Calculated properties

Task: estimate the RPBE on rescaled r2SCAN geometries result for a suspended 0.44 nm diameter [100]-oriented nanowire of tungsten (W) (space group Im$\bar{3}$m) (3-atom repeat unit, competing spin configuration, largest atomic moment 0.11 μB, sum of moments 0.32 μB).
Answer: relative energy per 3-atom cell (above its spin state with moments of up to 0.14 μB that sum to 0.26 μB) -0.001 eV

Task: estimate the r2SCAN+rVV10 result for the reaction HfCpCl3 → HfCl3* + C5H5* (HfCpCl3 = trichloro(cyclopentadienyl)hafnium) on bare platinum(111) (1.07 nm² supercell) (remark: not checked against measurements; its electronic state is in doubt).
Answer: reaction energy (from the separated reactants to the adsorbed products) -3.54 eV

Q: What does DFT (PBEsol) give for a single Au adatom at a B step (with a triangular microfacet) of Cu(111) (remark: the same calculation in r2SCAN+rVV10 missed its lab check on metal adatoms)?
A: The adsorption energy at the step's foot, from the free atom (negative if bound) is -4.022 eV.

Q: What does hybrid DFT (HSE06) give for a hafnium–oxygen divacancy (V$_{Hf}$–V$_{O}$) in HZO (HfZrO$_{4}$) (space group Pc) (polar orthorhombic phase, Hf and Zr in alternate (001) planes, charge -3, spin 1/2, on the O site with 2 Hf and 1 Zr at a mean 2.11 Å, about C1 symmetry, nucleus: Hf with 6 O at 2.02 to 2.23 Å, 3.54 Å from the atom with the most spin) (remark: hardly checked against measurements for such a metal; the isotropic part lacks core polarization)?
A: The principal ¹⁷⁷Hf hyperfine value (smallest in size) is 90.6 MHz, the principal ¹⁷⁷Hf hyperfine value (middle in size) is 95.0 MHz and the principal ¹⁷⁷Hf hyperfine value (largest in size) is 123 MHz.

Q: What does LAK on r2SCAN geometries give for an In atom (bonded to 6 O; 3.35 Å from the defect) at interstitial H (charge -1; as a hydroxyl; nearest metals Zn at 2.4 Å, Zn at 2.4 Å, Ga at 3.1 Å, In at 3.4 Å and Ga at 3.4 Å) in amorphous In-Ga-Zn oxide (In:Ga:Zn = 1:1:4) (remark: such values missed their lab check, which had only other elements; a learned potential made the glass; metals trap two of the electrons, and in HSE06 such forms are almost never as stable as charge +1)?
A: The quadrupole coupling C_Q of ¹¹⁵In is -169 MHz.

Task: estimate the r2SCAN-D4/SMD//B3LYP-D4 result for the aqueous cleavage of the Si-O bond of Si(OSiH3)2F-OSiH3 (a cluster model of SiO2) by water (helped by H2SO4) (3 further explicit waters, etchant at 1 mol/L, its parts already together, associative path) (remark: this method missed its lab check).
Answer: Gibbs energy barrier at 25 °C (largest rise from the reactants or any minimum reached first) 68.1 kJ/mol and log10 of the Eyring rate per bond in s⁻¹ (25 °C, 1 mol/L of preassociated etchant) 0.9

Q: What does r2SCAN-D4//ωB97X-D3(BJ) give for the gas-phase ion-pair dissociation e⁻ + CoBr$_{3}$ → CoBr$_{2}$⁺ + Br⁻ + e⁻ (remark: not checked against measurements; a ground state's spin is unsure)?
A: The thermochemical threshold energy at 0 K is 8.30 eV.

Q: What does DFT (PBEsol) give for the band of the scissor of SiH2 bonded to two O (one mode per cell) at the reacting site after the step O-SiH3* + H2O → O-SiH2(OH)* + H2 (earlier: SiH3(NiPr2) binds at O-H and loses NiPr2 as HNiPr2) on hydroxylated α-cristobalite SiO$_{2}$(101) (single silanols, 4.9 OH/nm²) (cell area 1.6 nm²) (remark: such values missed their lab check in r2SCAN+rVV10; the product may have lower forms)?
A: The harmonic wavenumber is 927 cm-1.

Q: What does rev-vdW-DF2 give for gaseous Al2(C8H15N2)2(Et)4 (C8H15N2 has SMILES CCC(C)N=C1CCC[N-]1) (from the crystal with space group P21/c, 2 formula units per primitive cell)?
A: The dipole moment is 0.91 D, the mean Al-N bond length is 1.946 Å and the mean Al-C bond length is 2.000 Å.

Task: estimate the RPBE + defect scattering theory result for substitutional Ga in ruthenium (Ru) (space group P6$_{3}$/mmc).
Answer: residual resistivity in the dilute limit (averaged over directions) 7.19 μΩ cm per at.%

Q: What does HISS give for an extra H atom at the dangling bond of a C atom bound to three Si atoms near the interface in model 3 of SiO$_{2}$ on the (0001) and (000-1) faces of 4H-SiC (0.9 Å inside 4H-SiC from interface 2, SiO$_{2}$/4H-SiC on the (000$\bar{1}$) C face) (remark: one site in one model; a lower structure may be missing; the same calculation in HSE06 missed its lab check)?
A: The passivation reaction energy (negative if exothermic) exchanging atoms with H2 molecules (Fermi level at mid-gap of 4H-SiC) is -2.13 eV.

Task: estimate the HSE06 on r2SCAN geometries result for an O atom (bonded to 1 In and 2 Ga; 3.17 Å from the defect) at an O vacancy holding one H (charge +1; as H on metal; the missing O was bonded to 3 In and 1 Ga; nearest metals In at 1.9 Å, In at 2.1 Å, Ga at 2.4 Å, In at 2.4 Å and Ga at 3.3 Å) in amorphous InGaZnO4 (remark: such values missed their lab check; a learned potential made the glass; includes a lasting rearrangement of the glass).
Answer: quadrupole coupling C_Q of ¹⁷O 5.22 MHz

Task: estimate the ωB97M-V//ωB97X-D3(BJ) result for the gas-phase dissociative electron attachment e⁻ + PO(OMe)2 → P(OMe)2⁻ + O (remark: not checked against measurements).
Answer: thermochemical threshold energy at 0 K 4.74 eV

Task: estimate the PBE0-D3(BJ)/SMD//B3LYP-D4 result for cleavage of the Si–O bond of Si(CH$_{3}$)(OH)$_{2}$–OSiH$_{3}$, a molecular model of a low-κ organosilicate dielectric, by HF together with HCl in water (microsolvated by 3 additional H2O, c(preassociated etchant) = 1 mol/L, associative path) (remark: this method missed its lab check).
Answer: Gibbs energy of the product complex relative to the separated reactants (25 °C) 0.8 kJ/mol

Q: What does transition-state theory on HSE06-D3(BJ)//r2SCAN+rVV10 give for the reaction O-H* + Hf(MeCp)2Me2 → O-Hf(MeCp)2Me* + CH4 (Hf(MeCp)2Me2 = dimethylbis(methylcyclopentadienyl)hafnium) on amorphous WO$_{3}$ with 4.1 × 10¹⁴ OH/cm² (model of W native oxide) (1.46 nm² periodic slab, gas held at 10 Pa) (remark: r2SCAN+rVV10 missed its lab check on sticking probabilities; one patch of a glass that a learned potential made)?
A: The log10 of the rate constant of the reaction from the adsorbed state in s⁻¹ (250 °C) is 12.2, the log10 of the reverse rate constant in s⁻¹ (250 °C) is -9.2 and the log10 of the reaction probability per collision (250 °C) is 0.0.

Task: estimate the rev-vdW-DF2 result for the band of the antisymmetric N-H stretch of weakly hydrogen-bonded NH2 bonded to Al (6 modes per cell) at the reacting site before the step N-H* + MoO2Cl2 → N-MoO2Cl* + HCl on AlN(10$\bar{1}$0) with all Al on-top sites singly occupied by NH$_{2}$ and all N on-top sites by H (cell area 0.9 nm²).
Answer: mean length of the stretching bonds 1.023 Å

Q: What does a collision-limit estimate on PBE0-D3(BJ) give for the gas-phase reaction TaCl(OiPr)4 → Ta(OiPr)4 + Cl (remark: not checked against measurements)?
A: The log10 of an upper bound on the high-pressure rate constant in s⁻¹ (200 °C) is -33.2, the log10 of an upper bound on the high-pressure rate constant in s⁻¹ (300 °C) is -24.4 and the log10 of an upper bound on the high-pressure rate constant in s⁻¹ (400 °C) is -18.3.

Task: estimate the optB86b-vdW on r2SCAN geometries result for Co$_{i}$ migration in TiTaN$_{2}$ (space group I4$_{1}$/amd) (atomically ordered alloy) (remark: not checked against measurements).
Answer: migration barrier (along [010]) 0.74 eV, migration barrier (in all three dimensions) 0.79 eV and solution energy at the highest saddle (against bulk Co) 6.20 eV

Task: estimate the hybrid DFT (HSE06) result for an interstitial Cl atom in β-gallium oxide (remark: a lower state may be missing; the host's gap may be too narrow; this method missed its lab check).
Answer: transition level above valence band (+1/-1) 2.83 eV and transition level below conduction band (+1/-1) 1.40 eV

Q: What does DD-r2SCAN + one-dimensional multiphonon theory with HSE06 coupling give for substitutional Ir on the Hf site in monoclinic hafnium oxide (spin magnetic moments of 0 and 1 μB in charge states +1 and 0, respectively) (remark: the spin is unsure; a lower electronic state was found; the host also self-traps holes; such values missed their lab check badly, and real capture can be far faster)?
A: The direct multiphonon capture cross-section at 300 K (hole capture at charge 0) is 1e-16 cm².

Q: What does PBE0-D3(BJ)//ωB97X-D3(BJ) give for the gas-phase dissociative ionization e⁻ + MoCpCl(CO) → MoCpCl + CO⁺ + 2 e⁻ (remark: not checked against measurements)?
A: The thermochemical threshold energy at 0 K is 15.54 eV.

Task: estimate the scalar-relativistic r2SCAN result for the isolated neutral Hf–Pb diatomic system (classical trajectories on the repulsive branch of the lowest potential curve found, Pb impinging on stationary Hf, laboratory impact energy) (remark: not checked against measurements).
Answer: nuclear stopping cross section (at 216 eV) 638 eV Å², nuclear stopping cross section (at 648 eV) 1240 eV Å², nuclear stopping cross section (at 2161 eV) 2430 eV Å² and nuclear stopping cross section (at 6483 eV) 4260 eV Å²

Q: What does scalar-relativistic CCSD(T) give for an isolated pair of neutral Mo and Re atoms (lowest electronic state found, relative to the separate atoms) (remark: not checked against measurements; lacks spin-orbit coupling, which matters here)?
A: The interaction energy (1.8 Å apart) is -1.643 eV and the interaction energy (2 Å apart) is -2.641 eV.

Q: What does PBE0-D3(BJ) give for the gas-phase reaction Ca(EtCp)2 → Ca(EtCp) + EtCp (remark: not checked against measurements)?
A: The bond dissociation enthalpy at 298 K is 373.8 kJ/mol and the reaction entropy at 298 K and 1 bar is 192 J/(mol K).